First-principles data

Crystal  Space group  Functional  Calculated band gap [eV]
CdInGaSe2Te2  C2, #5  HSE06  1.77